Calculated properties

At the DFT (r2SCAN) level, an O atom (bonded to 2 Ga and 1 Zn; 3.56 Å from the defect) at an O vacancy holding one H (charge +1; as H on metal; the missing O was bonded to 3 Ga; nearest metals Ga at 1.8 Å, Ga at 1.8 Å, Ga at 3.3 Å, Ga at 3.4 Å and Ga at 3.4 Å) in amorphous mixed oxide of indium, gallium and zinc in the atomic proportions 1:3:2 (remark: not checked against measurements; a learned potential made the glass; without the cell's charged background, about 0.2 eV higher per unit of positive charge; with the core hole its sign may differ) shows an initial-state O 1s binding-energy shift (relative to its element's mean in the defect-free film) of 0.08 eV and an initial-state O 1s binding-energy shift (relative to the same atom without the defect) of -0.06 eV.
At the DFT (r2SCAN) level, a carbon–titanium defect pair (C<sub>i</sub>–Ti<sub>Si</sub>) in 4H-silicon carbide (4H host, complex of charge -2 spanning the Si site (4 C atoms 1.88–1.89 Å away) and the C site (4 Si atoms 1.88–1.90 Å away)) shows a Bader charge of C (one atom 2.8 Å from the defect's centre) of -2.60 e, a Bader charge of Si (mean over 3 atoms 2.9 Å from the defect's centre) of 2.74 e, a Bader charge of C (one atom 2.9 Å from the defect's centre) of -2.74 e, a Bader charge of C (one atom 3.1 Å from the defect's centre) of -2.74 e, a Bader charge of Si (one atom 3.6 Å from the defect's centre) of 2.71 e and a Bader charge of C (one atom 3.6 Å from the defect's centre) of -2.71 e.
At the PBEsol ΔSCF on r²SCAN geometries level, an yttrium–fluorine defect pair (Y<sub>Hf</sub>–F<sub>O</sub>) in monoclinic hafnium oxide in P2<sub>1</sub>/c (charge 0, on the O site with 3 Hf at 2.04 to 2.14 Å, atom: F with 2 Hf at 2.11 to 2.24 Å, 1 Y at 2.24 Å and 3 O at 2.48 to 2.72 Å, part of the defect) (remark: such values missed their lab check, which had only other elements) shows a core-level F 1s binding-energy shift (relative to F on O's site at charge +1) of -0.28 eV.
At the hybrid DFT (HSE06) level, an indium–silver defect pair (In<sub>Zn</sub>–Ag<sub>Zn</sub>) in zinc oxide (ZnO) (+1 charge state, S = 1/2, symmetry close to C1) shows a net spin on all the Ag atoms of 0.45 electrons, a net spin on all the In atoms of 0.00 electrons, a net spin on all the O atoms of 0.54 electrons and a net spin on all the Zn atoms of 0.01 electrons.
According to harmonic transition-state theory on optB88-vdW//rev-vdW-DF2, the decomposition of *HCOOH to *HCO and *OH on CO-modified Mo(110) (CO coverage 7.1 nm⁻²) (slab area 1.12 × 10⁻¹⁴ cm² per cell) (remark: the same calculation in rev-vdW-DF2 missed its lab check on clean surfaces' barriers) has a log10 of the forward rate constant in s⁻¹ (200 °C) of 10.5, a log10 of the forward rate constant in s⁻¹ (300 °C) of 11.0 and a log10 of the forward rate constant in s⁻¹ (400 °C) of 11.4.
At the DFT (r2SCAN) level, the fcc Ir(111) / 3.5 H atoms per nm² / fcc Ir(111) junction (listed from the bottom up, close-packed rows parallel, the two leads aligned) (remark: an idealized interface) shows a mean Bader charge of the interlayer's H atoms of -0.07 e and a shortest H-Ir distance of 1.81 Å.
According to DD-r²SCAN, a nitrogen–zirconium defect pair (N<sub>i</sub>–Zr<sub>Al</sub>) in aluminum nitride (AlN) (lowest-energy structure taken separately for each charge) (remark: not checked against measurements) has a transition level above valence band (0/-2) of 4.91 eV, a pressure coefficient of the transition level's height above the valence band (0/-2) of 1 meV/GPa and a pressure coefficient of the transition level's depth below the conduction band (0/-2) of 43 meV/GPa.
According to G0W0@ωB97X-D3(BJ)//ωB97X-D3(BJ), gaseous S2F10 (name: disulfur decafluoride) has a binding energy of occupied level 7 (counted from the highest, with levels of like energy grouped) of 19.4 eV.